DFT results

Task: estimate the r2SCAN meta-GGA result for a Ga atom (bonded to 4 O; 3.49 Å from the defect) at an O vacancy (charge +2; the missing O was bonded to 1 In, 1 Ga and 1 Zn; nearest metals Zn at 2.1 Å, Ga at 2.7 Å, In at 2.9 Å, Zn at 3.4 Å and Ga at 3.5 Å) in amorphous multicomponent oxide with In, Ga and Zn cations in a mole ratio of 1:2:1 (remark: not checked against measurements; a learned potential made the glass; includes a lasting rearrangement of the glass; without the cell's charged background, about 0.2 eV higher per unit of positive charge; with the core hole its sign may differ).
Answer: initial-state Ga 1s core-level binding energy shift relative to the Ga average in the defect-free film -0.01 eV and Ga 1s BE shift (initial state only, same atom, defective minus pristine) -0.11 eV

Task: estimate the LAK + Boltzmann transport with a constant mean free path result for B2 LuPd (r2SCAN structure) (remark: the same calculation in r2SCAN missed its lab check).
Answer: apparent carrier concentration from the magnitude of the mean Hall coefficient at 295 K 9.19 ×10²² cm⁻³ and Hall-effect mobility at 295 K per nm of carrier mean free path 0.809 cm2/V·s